Relaxed structures from a DFT study of S on N's site next to S on N's site in AlN (P63mc)

They can include metastable forms and reference structures, such as a clean host or a free molecule. Learned potentials proposed many of the starting structures, and made any amorphous part.

A periodic cell (Al150N148S2, charge +1, net moment 1 μB), relaxed in r2SCAN:
300
Lattice="15.5355 0 0 -7.7677 13.4541 0 0 0 14.9367" pbc="T T T"
Al -0.005 1.79 0.001
Al 3.102 1.78 0.001
Al 6.217 1.783 0.003
Al 9.322 1.793 0.005
Al 12.426 1.795 0.003
Al -1.56 4.485 0.004
Al 7.774 4.481 0.004
Al 10.876 4.484 0.005
Al -3.109 7.177 0.002
Al 9.332 7.178 0.003
Al -4.66 9.868 0
Al 7.777 9.877 0.001
Al -6.214 12.556 -0.001
Al -3.109 12.555 0
Al -0.003 12.557 0.002
Al 3.103 12.562 0.004
Al 6.214 12.563 0.001
N 4.656 4.445 1.838
N 3.06 7.202 1.826
N 6.246 7.198 1.838
N -0.004 1.789 1.898
N 3.104 1.783 1.899
N 6.213 1.787 1.903
N 9.32 1.795 1.904
N 12.425 1.795 1.902
N -1.555 4.489 1.903
N 1.552 4.454 1.858
N 7.762 4.487 1.908
N 10.872 4.484 1.904
N -3.109 7.179 1.899
N -0.024 7.186 1.859
N 9.326 7.179 1.903
N -4.664 9.869 1.898
N -1.576 9.879 1.876
N 1.532 9.881 1.859
N 4.686 9.882 1.858
N 7.775 9.873 1.899
N -6.214 12.556 1.896
N -3.112 12.558 1.898
N -0.005 12.556 1.899
N 3.102 12.556 1.903
N 6.216 12.562 1.898
Al 4.655 6.281 2.106
Al 1.508 6.248 2.394
Al 3.11 9.023 2.394
Al 1.547 0.891 2.484
Al 4.658 0.89 2.488
Al 7.771 0.891 2.486
Al 10.873 0.896 2.491
Al 13.978 0.899 2.487
Al -0.007 3.58 2.483
Al 3.1 3.574 2.471
Al 6.213 3.578 2.478
Al 9.322 3.587 2.493
Al 12.428 3.589 2.491
Al -1.555 6.287 2.497
Al 7.775 6.284 2.478
Al 10.881 6.278 2.486
Al -3.112 8.973 2.485
Al -0.024 8.983 2.452
Al 6.222 8.982 2.471
Al 9.325 8.974 2.488
Al -4.663 11.661 2.486
Al -1.56 11.661 2.485
Al 1.545 11.657 2.497
Al 4.663 11.669 2.483
Al 7.769 11.668 2.484
N 1.437 6.178 4.261
N -0.071 9.01 4.333
N 3.135 9.12 4.261
N 1.539 0.883 4.386
N 4.658 0.892 4.394
N 7.781 0.884 4.384
N 10.874 0.896 4.391
N 13.975 0.9 4.385
N 3.086 3.532 4.39
N 6.235 3.545 4.391
N -0.015 3.565 4.385
N 9.321 3.587 4.395
N 12.428 3.588 4.391
N -1.554 6.292 4.397
S 4.596 6.315 4.352
N 7.814 6.281 4.391
N 10.892 6.273 4.384
N -3.125 8.974 4.387
N 6.252 9.014 4.39
N 9.323 8.973 4.394
N -4.665 11.662 4.388
N -1.567 11.673 4.387
N 1.541 11.653 4.397
N 4.672 11.684 4.385
N 7.772 11.679 4.386
Al 2.646 7.441 4.795
Al 3.084 1.745 4.982
Al 6.236 1.745 4.975
Al -0.011 1.782 4.973
Al 9.325 1.789 4.977
Al 12.426 1.794 4.975
Al -1.554 4.494 4.972
Al 1.532 4.456 4.959
Al 7.776 4.479 4.986
Al 10.88 4.483 4.977
Al -3.1 7.181 4.974
Al 0.01 7.226 4.988
Al 9.374 7.18 4.975
Al 1.514 9.832 4.988
Al -4.66 9.873 4.98
Al -1.582 9.882 4.967
Al 4.675 9.898 4.959
Al 7.798 9.91 4.982
Al -0.002 12.547 4.974
Al -6.213 12.556 4.979
Al -3.113 12.553 4.98
Al 3.098 12.551 4.972
Al 6.218 12.572 4.973
Al 4.658 4.222 5.073
Al 6.44 7.308 5.073
N -0.004 1.772 6.875
N 3.104 1.785 6.886
N 6.222 1.766 6.877
N 9.32 1.793 6.88
N 12.428 1.793 6.878
N 1.525 4.438 6.88
N 4.699 4.395 6.933
N -1.562 4.478 6.882
N 7.772 4.482 6.894
N 10.875 4.485 6.88
N -3.128 7.183 6.876
N -0.074 7.164 6.911
S 3.13 7.162 6.931
N 6.31 7.186 6.933
N 9.349 7.182 6.877
N -4.66 9.871 6.88
N -1.556 9.867 6.875
N 1.526 9.935 6.911
N 4.687 9.913 6.88
N 7.773 9.873 6.886
N -6.211 12.554 6.879
N -3.112 12.553 6.88
N -0.017 12.57 6.876
N 3.108 12.567 6.882
N 6.23 12.571 6.875
Al 1.549 0.886 7.473
Al 4.66 0.884 7.473
Al 7.774 0.89 7.474
Al 10.877 0.905 7.468
Al 13.979 0.898 7.47
Al -0.034 3.542 7.468
Al 6.265 3.518 7.508
Al 3.088 3.563 7.51
Al 9.335 3.579 7.473
Al 12.422 3.581 7.468
Al -1.616 6.27 7.478
Al 7.853 6.268 7.508
Al 10.883 6.276 7.474
Al -3.109 8.973 7.467
Al -0.005 8.972 7.479
Al 6.226 8.998 7.51
Al 9.332 8.975 7.473
Al -4.661 11.66 7.471
Al -1.558 11.659 7.467
Al 1.529 11.718 7.478
Al 4.683 11.711 7.468
Al 7.774 11.669 7.473
Al 1.293 6.135 7.589
Al 4.94 6.116 7.596
Al 3.101 9.266 7.589
N 1.551 0.895 9.37
N 4.663 0.895 9.37
N 7.771 0.898 9.371
N 10.875 0.901 9.368
N 13.979 0.898 9.368
N -0.006 3.58 9.369
N 3.105 3.584 9.398
N 6.227 3.575 9.395
N 9.326 3.584 9.371
N 12.425 3.584 9.368
N -1.568 6.272 9.379
N 1.522 6.255 9.432
N 4.708 6.25 9.437
N 7.785 6.273 9.395
N 10.875 6.275 9.371
N -3.109 8.968 9.367
N -0.002 8.97 9.38
N 3.111 9.008 9.432
N 6.216 8.972 9.398
N 9.323 8.968 9.37
N -4.662 11.66 9.369
N -1.554 11.662 9.367
N 1.551 11.675 9.378
N 4.664 11.669 9.369
N 7.768 11.663 9.37
Al -0.004 1.785 9.963
Al 3.106 1.777 9.967
Al 6.218 1.776 9.974
Al 9.324 1.792 9.965
Al 12.427 1.794 9.962
Al -1.563 4.478 9.963
Al 1.54 4.454 10
Al 4.67 4.451 10.01
Al 7.783 4.475 9.979
Al 10.878 4.482 9.965
Al -3.115 7.177 9.966
Al -0.033 7.184 9.989
Al 3.112 7.172 9.957
Al 6.247 7.183 10.01
Al 9.339 7.18 9.974
Al -4.659 9.868 9.96
Al -1.562 9.87 9.959
Al 1.529 9.889 9.989
Al 4.68 9.892 10
Al 7.782 9.875 9.967
Al -6.213 12.556 9.962
Al -3.108 12.553 9.96
Al -0.006 12.562 9.966
Al 3.107 12.567 9.963
Al 6.219 12.564 9.964
N -0.002 1.789 11.858
N 3.106 1.782 11.858
N 6.214 1.785 11.865
N 9.321 1.793 11.862
N 12.427 1.794 11.86
N -1.558 4.481 11.858
N 1.547 4.47 11.877
N 4.663 4.474 11.895
N 7.774 4.48 11.868
N 10.875 4.484 11.862
N -3.113 7.177 11.859
N -0.014 7.18 11.871
N 3.11 7.173 11.861
N 6.224 7.178 11.896
N 9.328 7.179 11.865
N -4.662 9.868 11.856
N -1.562 9.87 11.854
N 1.542 9.875 11.871
N 4.669 9.879 11.877
N 7.777 9.872 11.858
N -6.214 12.556 11.858
N -3.11 12.556 11.856
N -0.005 12.56 11.859
N 3.108 12.562 11.858
N 6.217 12.56 11.858
Al 3.099 3.567 12.449
Al -1.567 6.274 12.449
Al 1.54 6.274 12.433
Al -3.112 8.97 12.447
Al -0.014 8.977 12.448
Al 3.104 8.983 12.433
Al 6.227 8.986 12.449
Al -4.661 11.66 12.448
Al -1.557 11.663 12.447
Al 1.551 11.673 12.449
Al 1.55 0.892 12.45
Al 4.66 0.89 12.453
Al 7.77 0.894 12.456
Al 10.875 0.899 12.454
Al 13.979 0.898 12.451
Al -0.015 3.578 12.454
Al 6.229 3.573 12.454
Al 9.328 3.583 12.458
Al 12.426 3.585 12.454
Al 4.663 6.277 12.459
Al 7.787 6.272 12.454
Al 10.878 6.277 12.456
Al 9.327 8.973 12.453
Al 4.661 11.677 12.454
Al 7.77 11.665 12.45
N 1.549 0.894 14.347
N 4.66 0.895 14.349
N 13.978 0.898 14.347
N -0.015 3.58 14.344
N 3.097 3.568 14.331
N 6.23 3.575 14.342
N -1.568 6.273 14.339
N 1.534 6.27 14.325
N 7.786 6.271 14.342
N -3.114 8.968 14.341
N -0.012 8.976 14.335
N 3.104 8.99 14.325
N 6.226 8.987 14.331
N 9.322 8.97 14.349
N -4.662 11.66 14.346
N -1.556 11.666 14.341
N 1.551 11.674 14.339
N 4.659 11.676 14.344
N 7.767 11.665 14.347
N 7.77 0.896 14.352
N 10.874 0.9 14.351
N 9.323 3.586 14.354
N 12.425 3.587 14.351
N 4.659 6.279 14.384
N 10.876 6.276 14.352
Al 4.659 4.437 14.882
Al 1.544 4.467 14.906
Al -0.023 7.181 14.909
Al 3.064 7.2 14.871
Al 6.254 7.2 14.882
Al -1.567 9.873 14.925
Al 1.537 9.883 14.909
Al 4.671 9.882 14.906

A periodic cell (Al150N148S2), relaxed in r2SCAN:
300
Lattice="15.5355 0 0 -7.7677 13.4541 0 0 0 14.9367" pbc="T T T"
Al 3.106 1.793 -0.001
Al -1.557 4.482 0.003
Al 7.768 4.483 0.001
Al 10.877 4.485 0.007
Al -3.112 7.174 0.008
Al -0.007 7.164 0.001
Al 9.321 7.174 0.009
Al -4.665 9.865 0.01
Al -1.563 9.862 0
Al 7.769 9.87 0.001
Al -6.214 12.556 0.003
Al -3.119 12.557 0.001
N 3.096 12.602 1.722
N 0.03 1.814 1.848
N 1.559 9.836 1.843
N 4.655 9.782 1.755
N -0.033 12.57 1.841
N 6.25 12.589 1.78
N 3.11 1.793 1.895
N 6.205 1.795 1.893
N 9.297 1.802 1.854
N 12.433 1.792 1.854
N -1.558 4.477 1.902
N 1.557 4.482 1.893
N 4.66 4.477 1.895
N 7.766 4.482 1.896
N 10.879 4.478 1.908
N -3.11 7.176 1.906
N -0.004 7.168 1.901
N 3.104 7.154 1.889
N 6.217 7.161 1.895
N 9.319 7.179 1.907
N -4.667 9.866 1.908
N -1.553 9.867 1.905
N 7.75 9.881 1.91
N -6.227 12.558 1.903
N -3.119 12.556 1.901
Al 4.666 11.642 1.968
Al 1.561 11.671 2.161
Al 10.864 0.916 2.439
Al 14.01 0.92 2.43
Al 1.552 0.902 2.484
Al 4.656 0.898 2.487
Al 7.762 0.906 2.473
Al 0.002 3.586 2.483
Al 3.106 3.583 2.485
Al 6.214 3.587 2.483
Al 9.321 3.583 2.488
Al 12.43 3.562 2.517
Al -1.563 6.267 2.491
Al 1.548 6.265 2.483
Al 4.663 6.266 2.481
Al 7.772 6.27 2.488
Al 10.873 6.272 2.497
Al 3.115 8.948 2.459
Al -3.115 8.967 2.495
Al -0.001 8.961 2.48
Al 6.204 8.957 2.475
Al 9.307 8.976 2.498
Al -4.679 11.662 2.492
Al -1.566 11.663 2.481
Al 7.736 11.687 2.523
S 4.679 11.465 4.159
N 10.804 1.036 4.288
N 14.12 1.015 4.278
N 1.585 0.906 4.387
N 4.658 0.898 4.392
N 7.717 0.94 4.385
N 0.018 3.619 4.384
N 3.111 3.586 4.389
N 6.211 3.599 4.385
N 9.307 3.608 4.388
N 12.439 3.556 4.415
N 4.672 6.249 4.389
N -1.572 6.264 4.388
N 1.535 6.252 4.387
N 7.786 6.258 4.386
N 10.873 6.274 4.394
N 3.089 8.833 4.384
N -0.021 8.93 4.39
N 6.241 8.884 4.39
N -3.115 8.969 4.395
N 9.303 8.98 4.397
N -4.687 11.658 4.39
N -1.607 11.662 4.389
S 1.653 11.733 4.41
N 7.728 11.714 4.43
Al 12.487 1.684 5.039
Al 0.057 1.841 4.964
Al 3.114 1.795 4.982
Al 6.184 1.828 4.982
Al 9.296 1.824 4.969
Al -1.563 4.465 4.981
Al 1.555 4.474 4.983
Al 4.662 4.468 4.981
Al 7.772 4.482 4.981
Al 10.889 4.463 4.979
Al -0.027 7.13 4.978
Al 3.097 7.069 4.986
Al 6.248 7.113 4.983
Al -3.116 7.17 4.979
Al 9.322 7.177 4.976
Al -4.675 9.867 4.979
Al -1.565 9.863 4.985
Al 7.743 9.902 4.986
Al -6.236 12.567 4.984
Al -3.16 12.559 4.98
Al 4.658 9.533 5.09
Al 1.557 9.622 5.075
Al -0.218 12.682 5.07
Al 6.177 12.814 5.137
Al 3.523 12.994 5.275
N 0.002 1.798 6.878
N 3.109 1.795 6.883
N 6.211 1.798 6.884
N 9.325 1.794 6.888
N -1.543 4.503 6.885
N 1.557 4.481 6.883
N 4.661 4.478 6.881
N 7.765 4.482 6.882
N 10.87 4.501 6.885
N -3.108 7.18 6.881
N 0 7.172 6.879
N 3.108 7.158 6.889
N 6.216 7.163 6.886
N 9.318 7.177 6.877
N 1.55 9.827 6.932
N 4.658 9.83 6.931
N -4.662 9.867 6.88
N -1.555 9.867 6.887
N 7.767 9.86 6.893
N -6.199 12.559 6.889
N -3.113 12.558 6.88
N -0.04 12.57 6.927
N 12.439 1.87 6.994
N 6.279 12.553 7.02
N 3.089 12.571 7.052
Al 1.551 0.898 7.47
Al 4.657 0.898 7.473
Al 7.769 0.918 7.496
Al 13.974 0.92 7.519
Al -0.004 3.59 7.471
Al 3.107 3.584 7.473
Al 6.215 3.59 7.475
Al 9.327 3.595 7.468
Al 12.432 3.64 7.499
Al -1.556 6.283 7.473
Al 1.546 6.266 7.477
Al 4.666 6.263 7.478
Al 7.776 6.272 7.473
Al 10.87 6.286 7.468
Al 3.104 8.94 7.532
Al -3.115 8.968 7.471
Al -0.023 8.951 7.499
Al 6.238 8.952 7.503
Al 9.323 8.965 7.466
Al 7.809 11.646 7.509
Al -4.661 11.659 7.473
Al -1.582 11.653 7.5
Al 1.53 11.654 7.494
Al 4.686 11.668 7.514
Al 10.894 0.948 7.554
N 1.558 0.898 9.37
N 4.66 0.895 9.37
N 7.764 0.903 9.386
N 10.871 0.916 9.434
N 13.991 0.908 9.412
N 0 3.594 9.371
N 3.108 3.588 9.37
N 6.214 3.589 9.371
N 9.321 3.596 9.369
N 12.429 3.627 9.399
N -1.555 6.288 9.371
N 1.549 6.276 9.371
N 4.662 6.272 9.371
N 7.772 6.277 9.37
N 10.872 6.288 9.369
N -3.111 8.969 9.37
N -0.013 8.962 9.386
N 3.105 8.957 9.41
N 6.222 8.959 9.391
N 9.327 8.964 9.367
N 1.532 11.649 9.397
N 4.669 11.645 9.411
N 7.794 11.646 9.407
N -4.655 11.657 9.371
N -1.566 11.655 9.387
Al 0.012 1.803 9.964
Al 3.108 1.794 9.958
Al 6.206 1.798 9.962
Al 9.311 1.812 9.972
Al 12.438 1.826 9.96
Al -1.549 4.498 9.968
Al 1.554 4.481 9.959
Al 4.66 4.479 9.962
Al 7.768 4.486 9.959
Al 10.871 4.501 9.967
Al -3.111 7.177 9.963
Al -0.004 7.168 9.968
Al 3.106 7.154 9.966
Al 6.218 7.161 9.963
Al 9.323 7.177 9.962
Al -4.662 9.865 9.962
Al -1.566 9.861 9.97
Al 1.539 9.859 9.97
Al 4.669 9.856 9.978
Al 7.784 9.857 9.968
Al -6.2 12.56 9.965
Al -3.115 12.559 9.966
Al -0.013 12.559 9.966
Al 3.103 12.554 9.954
Al 6.231 12.556 9.957
N 12.434 1.814 11.849
N 0.016 1.804 11.856
N 3.111 1.795 11.854
N 6.204 1.798 11.855
N 9.306 1.809 11.857
N -1.548 4.494 11.861
N 1.557 4.484 11.854
N 4.66 4.48 11.858
N 7.764 4.486 11.856
N 10.868 4.494 11.862
N -3.109 7.176 11.863
N -0.002 7.169 11.862
N 3.106 7.154 11.853
N 6.215 7.16 11.854
N 9.321 7.176 11.862
N -4.662 9.866 11.863
N -1.563 9.862 11.862
N 1.541 9.856 11.861
N 4.666 9.853 11.875
N 7.779 9.856 11.855
N -6.201 12.561 11.856
N -3.114 12.559 11.86
N -0.014 12.56 11.862
N 3.103 12.552 11.872
N 6.222 12.557 11.864
Al 1.561 0.897 12.443
Al 4.657 0.898 12.449
Al 7.758 0.907 12.432
Al 10.874 0.922 12.4
Al 13.988 0.914 12.413
Al 0.002 3.595 12.444
Al 3.107 3.585 12.446
Al 6.213 3.588 12.447
Al 9.319 3.6 12.449
Al 12.428 3.603 12.441
Al 1.55 6.27 12.449
Al 4.663 6.269 12.447
Al 3.097 8.947 12.412
Al -0.016 8.958 12.443
Al 6.235 8.951 12.428
Al -1.569 11.656 12.441
Al 1.536 11.653 12.423
Al 4.671 11.656 12.428
Al 7.786 11.653 12.422
Al -1.558 6.278 12.456
Al 7.771 6.274 12.451
Al 10.873 6.281 12.457
Al -3.114 8.966 12.456
Al 9.325 8.965 12.458
Al -4.662 11.659 12.455
N 1.561 0.892 14.336
N 4.659 0.895 14.346
N 7.756 0.906 14.322
N 10.869 0.935 14.284
N 13.991 0.923 14.3
N 0 3.601 14.335
N 3.107 3.585 14.343
N 6.214 3.589 14.344
N 9.32 3.601 14.34
N 12.427 3.602 14.335
N 1.547 6.272 14.345
N 4.663 6.272 14.343
N 7.773 6.273 14.347
N 3.089 8.935 14.293
N 6.244 8.944 14.312
N -0.02 8.956 14.338
N 1.526 11.647 14.332
N 7.793 11.648 14.311
N -1.576 11.652 14.335
N -1.56 6.278 14.353
N 10.873 6.28 14.355
N -3.114 8.967 14.355
N 9.322 8.967 14.357
N 4.673 11.648 14.355
N -4.663 11.656 14.352
Al 4.663 9.791 14.822
Al 3.087 12.602 14.789
Al 6.271 12.589 14.841
Al 0.014 1.808 14.906
Al 6.208 1.798 14.932
Al 9.311 1.808 14.905
Al 12.431 1.807 14.903
Al 1.552 4.48 14.935
Al 4.66 4.479 14.934
Al 3.104 7.155 14.927
Al 6.221 7.163 14.933
Al 1.547 9.827 14.876
Al -0.041 12.573 14.881

A periodic cell (Al150N148S2, charge -1, net moment 1 μB), relaxed in r2SCAN:
300
Lattice="15.5355 0 0 -7.7677 13.4541 0 0 0 14.9367" pbc="T T T"
Al -0.005 1.789 0.006
Al 3.101 1.781 -0.001
Al 9.323 1.792 0
Al 12.427 1.794 0.006
Al -1.561 4.484 0.006
Al 10.875 4.49 0.007
Al -3.113 7.177 0.007
Al -0.015 7.178 -0.001
Al -1.556 9.868 0.003
Al -6.217 12.552 0.007
Al -3.108 12.555 0.003
Al -0.002 12.557 -0.001
Al 3.106 12.561 0
Al 6.218 12.556 0.007
N 4.661 4.445 1.824
N 7.768 4.448 1.834
N 3.072 7.197 1.824
N 6.251 7.198 1.794
N 9.335 7.188 1.848
N -4.624 9.889 1.849
N 4.629 9.886 1.834
N 7.784 9.873 1.848
N -0.003 1.788 1.9
N 3.103 1.783 1.896
N 6.213 1.778 1.89
N 9.323 1.789 1.895
N 12.429 1.795 1.903
N -1.561 4.487 1.9
N 1.55 4.484 1.895
N 10.87 4.495 1.905
N -3.115 7.18 1.904
N -0.013 7.179 1.896
N -1.549 9.871 1.899
N 1.539 9.875 1.89
N -6.215 12.549 1.904
N 6.22 12.549 1.905
N -3.102 12.561 1.899
N -0.002 12.557 1.895
N 3.103 12.562 1.895
Al 4.667 6.283 2.128
Al 7.794 6.247 2.397
Al 6.2 9.01 2.397
Al 9.358 8.991 2.437
Al 1.548 0.886 2.493
Al 4.659 0.894 2.493
Al 7.771 0.894 2.485
Al 10.875 0.898 2.489
Al 13.981 0.888 2.496
Al -0.011 3.582 2.483
Al 3.105 3.578 2.47
Al 6.223 3.575 2.458
Al 9.32 3.586 2.485
Al 12.42 3.593 2.496
Al -1.567 6.281 2.493
Al 1.543 6.283 2.47
Al 10.854 6.298 2.521
Al -3.106 8.976 2.49
Al -0.004 8.971 2.493
Al 3.1 8.985 2.458
Al 7.773 11.634 2.521
Al -4.655 11.659 2.49
Al -1.553 11.661 2.491
Al 1.551 11.666 2.485
Al 4.658 11.661 2.485
N 7.857 6.135 4.235
N 6.134 9.12 4.235
N 9.477 9.06 4.278
N 1.538 0.881 4.39
N 4.659 0.9 4.397
N 7.781 0.881 4.384
N 10.877 0.899 4.385
N 13.978 0.886 4.392
N 3.08 3.545 4.369
N 6.24 3.514 4.361
N -0.022 3.576 4.371
N 9.337 3.557 4.383
N 12.416 3.591 4.392
N -1.576 6.275 4.39
N 1.503 6.278 4.369
S 4.743 6.327 4.353
N 10.845 6.312 4.415
N -3.067 8.978 4.389
N 0.001 8.968 4.397
N 3.055 9.03 4.361
N 7.781 11.619 4.415
N -4.634 11.692 4.389
N -1.547 11.665 4.393
N 1.546 11.681 4.384
N 4.641 11.691 4.383
Al 7.78 4.451 4.949
Al 6.746 7.483 4.883
Al 4.637 9.895 4.949
Al 6.235 1.749 4.984
Al -0.01 1.785 4.977
Al 3.079 1.762 4.995
Al 9.331 1.784 4.975
Al 12.427 1.794 4.974
Al 4.672 4.224 5.046
Al -1.567 4.482 4.977
Al 1.528 4.471 4.963
Al 10.858 4.514 4.974
Al -3.131 7.184 4.979
Al -0.043 7.169 4.995
Al 2.887 7.317 5.046
Al 9.212 7.307 5.017
Al 7.826 9.707 5.017
Al -4.603 9.9 4.965
Al -1.542 9.871 4.987
Al 1.525 9.908 4.984
Al -6.22 12.533 4.979
Al 6.23 12.53 4.974
Al -3.098 12.566 4.987
Al 0 12.558 4.982
Al 3.103 12.572 4.975
N 1.477 4.441 6.836
N -0.014 1.781 6.879
N 3.092 1.805 6.895
N 6.228 1.771 6.887
N 9.325 1.773 6.878
N 12.423 1.792 6.878
N 4.674 4.346 6.878
N 7.805 4.439 6.875
N -1.573 4.48 6.879
N 10.883 4.475 6.885
N -3.079 7.181 6.883
N 0.002 7.159 6.895
N 2.993 7.258 6.878
N -4.652 9.872 6.878
N -1.547 9.869 6.886
N 1.54 9.891 6.887
N 4.639 9.923 6.875
N -6.196 12.58 6.883
N -3.103 12.563 6.886
N -0.003 12.556 6.881
N 3.09 12.572 6.878
N 6.209 12.57 6.885
S 6.074 7.095 6.979
N 9.411 7.159 6.957
N 7.798 9.954 6.957
Al 1.553 0.908 7.473
Al 4.65 0.907 7.472
Al 7.773 0.885 7.474
Al 10.876 0.898 7.47
Al 13.973 0.9 7.468
Al -0.034 3.569 7.462
Al 3.051 3.627 7.528
Al 6.24 3.562 7.49
Al 9.351 3.552 7.466
Al 12.426 3.58 7.468
Al 1.559 6.212 7.528
Al -1.545 6.273 7.473
Al 10.94 6.265 7.485
Al -3.104 8.97 7.467
Al 0.003 8.956 7.472
Al 3.096 9.006 7.49
Al 9.32 8.969 7.479
Al -4.659 11.664 7.467
Al -1.554 11.661 7.47
Al 1.545 11.672 7.474
Al 4.643 11.705 7.466
Al 7.788 11.725 7.485
Al 7.989 6.162 7.563
Al 6.223 9.22 7.563
Al 4.208 6.018 7.652
N 1.545 0.895 9.375
N 4.659 0.892 9.374
N 7.77 0.894 9.373
N 10.875 0.898 9.37
N 13.976 0.903 9.37
N 3.088 3.548 9.437
N -0.009 3.584 9.37
N 6.214 3.583 9.391
N 9.328 3.578 9.371
N 12.43 3.581 9.37
N -1.56 6.273 9.375
N 1.509 6.283 9.437
N 7.803 6.256 9.428
N 10.9 6.266 9.39
N -3.105 8.969 9.371
N -0.006 8.971 9.374
N 3.102 8.973 9.391
N 6.211 9.013 9.428
N 9.328 8.974 9.388
N -4.66 11.664 9.371
N -1.552 11.662 9.37
N 1.551 11.665 9.373
N 4.654 11.672 9.371
N 7.768 11.69 9.39
N 4.626 6.26 9.497
Al 6.211 7.175 9.946
Al -0.004 1.793 9.962
Al 3.099 1.767 9.978
Al 6.211 1.782 9.96
Al 9.323 1.787 9.961
Al 12.428 1.794 9.962
Al -1.557 4.483 9.962
Al 1.543 4.479 9.98
Al 4.641 4.454 10.009
Al 7.775 4.46 9.985
Al 10.883 4.477 9.963
Al -3.1 7.176 9.965
Al -0.028 7.184 9.978
Al 3.07 7.175 10.009
Al 9.355 7.181 9.97
Al -4.653 9.871 9.957
Al -1.556 9.87 9.956
Al 1.541 9.871 9.96
Al 4.642 9.886 9.985
Al 7.789 9.894 9.97
Al -6.211 12.565 9.965
Al -3.106 12.555 9.956
Al -0.003 12.556 9.962
Al 3.101 12.563 9.961
Al 6.211 12.569 9.963
N -0.004 1.791 11.864
N 3.103 1.772 11.875
N 6.214 1.779 11.855
N 9.322 1.788 11.857
N 12.426 1.794 11.862
N -1.559 4.484 11.864
N 1.539 4.477 11.875
N 4.657 4.465 11.9
N 7.773 4.468 11.869
N 10.878 4.479 11.858
N -3.104 7.178 11.859
N -0.021 7.184 11.875
N 3.087 7.183 11.9
N 6.219 7.179 11.86
N 9.337 7.18 11.86
N -4.651 9.873 11.855
N -1.555 9.871 11.854
N 1.54 9.875 11.855
N 4.648 9.881 11.869
N 7.778 9.879 11.86
N -6.211 12.56 11.859
N -3.104 12.555 11.854
N -0.003 12.557 11.858
N 3.101 12.562 11.857
N 6.21 12.564 11.858
Al 7.769 0.892 12.447
Al 3.089 3.568 12.445
Al 6.219 3.567 12.442
Al 9.333 3.579 12.448
Al 1.527 6.274 12.445
Al 4.658 6.278 12.431
Al 7.781 6.276 12.42
Al 10.884 6.275 12.443
Al -3.102 8.97 12.443
Al 3.091 8.985 12.442
Al 6.218 8.984 12.42
Al 9.331 8.976 12.436
Al -4.659 11.665 12.443
Al -1.556 11.66 12.447
Al 1.549 11.665 12.447
Al 4.658 11.676 12.448
Al 7.769 11.671 12.443
Al 1.547 0.89 12.458
Al 4.66 0.887 12.452
Al 10.875 0.898 12.451
Al 13.978 0.898 12.455
Al -0.011 3.582 12.457
Al 12.427 3.586 12.455
Al -1.563 6.278 12.458
Al -0.009 8.975 12.452
N 4.661 0.893 14.347
N 7.771 0.893 14.343
N 10.875 0.898 14.347
N 3.086 3.571 14.337
N 6.221 3.565 14.323
N 9.336 3.579 14.336
N 1.528 6.27 14.337
N 7.787 6.268 14.309
N 10.885 6.274 14.333
N -3.098 8.966 14.335
N -0.004 8.973 14.347
N 3.09 8.988 14.323
N 6.214 8.992 14.309
N 9.332 8.977 14.323
N -4.66 11.671 14.335
N -1.554 11.661 14.345
N 1.552 11.666 14.343
N 4.66 11.679 14.336
N 7.768 11.673 14.333
N 1.546 0.892 14.353
N 13.978 0.897 14.351
N -0.011 3.582 14.354
N 12.426 3.586 14.351
N -1.563 6.276 14.353
N 4.656 6.277 14.356
Al 6.216 1.781 14.934
Al 4.658 4.444 14.869
Al 1.543 4.48 14.932
Al 7.774 4.469 14.894
Al 3.07 7.195 14.869
Al 6.248 7.196 14.852
Al 9.336 7.18 14.906
Al -4.647 9.875 14.911
Al 1.543 9.876 14.934
Al 4.649 9.881 14.894
Al 7.779 9.878 14.906
